Calculations on the reaction SiH2Cl2(g) → SiH2Cl* + Cl* (dissociative adsorption) at two bonded surface atoms (bare Si and bare Si) on otherwise H-terminated Si(110) (1.25 nm² supercell) with rev-vdW-DF2//r2SCAN+rVV10 (remark: r2SCAN+rVV10 missed its lab check on barriers) yield an activation energy with respect to the adsorbed reactant of 0.09 eV, a relative energy of the transition state (zero = separated reactants) of -0.30 eV, a reverse activation barrier E_a(rev) of 1.80 eV and an E_a,overall (largest energy increase from any state to a later one) of 0.09 eV.

With HSE06-D3(BJ)//r2SCAN+rVV10, we obtain for the reaction O-Si(OEt)3* + H2O → O-Si(OH)(OEt)2* + EtOH (co-reactant's ligand exchange; following O-H* + Si(OEt)4 → O-Si(OEt)3* + EtOH; the grafted Si is bonded to one O of the surface) on silanol-terminated SiO₂(101) in the α-cristobalite structure, α_OH = 4.9 OH/nm² (single silanols only) (1.63 nm² supercell) (remark: r2SCAN+rVV10 missed its lab check on barriers; a higher saddle may lie on the way; the saddle covers only part of the step) an activation energy with respect to the adsorbed reactant of 1.42 eV, a relative energy of the transition state (zero = separated reactants) of 0.69 eV and a reverse barrier from the adsorbed products of 0.69 eV.

Calculations on the reaction Ge2H6(g) + H* → GeH3* + GeH4(g) (exchange with a surface group; the molecule's Ge atom gives one of its own H atoms to the leaving group, and takes the surface's) at a surface Ge atom next to Si on Si(001)-(2×1)-H surface (2.36 nm² supercell) with rev-vdW-DF2//r2SCAN+rVV10 (remark: not checked against measurements) yield an activation energy with respect to the adsorbed reactant of 1.43 eV, a relative energy of the transition state (zero = separated reactants) of 1.09 eV, a reverse barrier from the adsorbed products of 1.59 eV and an energetic span of the reaction path, desorption included (largest rise from any state to a later one) of 1.43 eV.

With RPBE//r2SCAN+rVV10, we obtain for the reaction NH2* → NH* + H* (decomposition of an adsorbed fragment; the group's H moves to a surface N atom that is three or more bonds from its site, and its N atom bonds to a surface Ga atom that is two bonds from its site) at two bonded surface atoms (Ga-NH2 and N-H) on otherwise clean (112̄0)-oriented GaN surface (1.14 nm² supercell) (remark: r2SCAN+rVV10 missed its lab check on barriers) a ΔE‡ of 1.71 eV and a reverse activation barrier E_a(rev) of 0.09 eV.

Calculations on the reaction Mo(NMe2)4 → MoC8H24N4* (in which the surface's N-Si bond parts; Mo(NMe2)4 = tetrakis(dimethylamido)molybdenum) on a-Si₃N₄ with 4.3 NH₂/nm² and 4.3 NH/nm² (surface cell area 1.16 nm²) with r2SCAN+rVV10 (remark: this method missed its lab check on barriers; a structure isn't fully relaxed; its edge-sharing tetrahedra may be unusually reactive; one patch of a glass that a learned potential made; the adsorbed and transition states count from slightly different forms of the surface; the slab has a lower form) yield an energy barrier with respect to the adsorbed state of 1.44 eV.

With r2SCAN+rVV10, we obtain for the reaction O-H* + EtI → O-C2H5* + HI (EtI = iodoethane) on non-crystalline HfO₂ with 6.7 surface OH groups per square nanometer (surface cell area 1.19 nm²) (remark: this method missed its lab check on barriers; one patch of a glass that a learned potential made; the saddle may be that of another motion) an energy barrier with respect to the adsorbed state of 1.05 eV, a ΔE_TS (vs. separated reactants) of 0.21 eV and a maximum barrier from a local minimum on the reaction path of 1.29 eV.

With rev-vdW-DF2//r2SCAN+rVV10, we obtain for the reaction SiH4(g) → SiH3* + H* (dissociative adsorption) at the two atoms of one dimer (bare Si and bare Si) on adsorbate-free Si(001)-2×1 with one C atom on the nearest crystallographically similar top site not bonded to the site (2.36 nm² supercell) (remark: r2SCAN+rVV10 missed its lab check on barriers) an activation energy with respect to the adsorbed reactant of 0.25 eV, a relative energy of the transition state (zero = separated reactants) of -0.09 eV and a reverse activation barrier E_a(rev) of 1.98 eV.

With r2SCAN+rVV10, we obtain for the reaction O-H* + Ru(EtCp)2 → O-Ru(EtCp)* + EtCpH (Ru(EtCp)2 = bis(ethylcyclopentadienyl)ruthenium) on non-crystalline Al₂O₃ with 7.2 surface OH groups per square nanometer (surface cell area 1.11 nm²) (remark: this method missed its lab check on barriers; includes a surface proton's move; one patch of a glass that a learned potential made; the slab has a lower form) an energy barrier with respect to the adsorbed state of 2.02 eV.